We ran PBEsol on r²SCAN+rVV10 geometries on the clean Cu(100) surface and found that its work function Φ is 4.7 eV.